Calculated properties

Q: What does r²SCAN+rVV10 give for C13H13NO3S (space group P-1, No. 2)?
A: The average Bader charge of C is 0.07 e, the average Bader charge of H is 0.11 e, the average Bader charge of O is -1.33 e, the average Bader charge of N is -1.43 e and the average Bader charge of S is 3.13 e.

Q: What does r²SCAN+U+rVV10 give for TiInRb2Br6 (space group P21/c, No. 14)?
A: The average Bader charge of Rb is 0.86 e, the average Bader charge of In is 0.76 e, the average Bader charge of Ti is 1.80 e and the average Bader charge of Br is -0.71 e.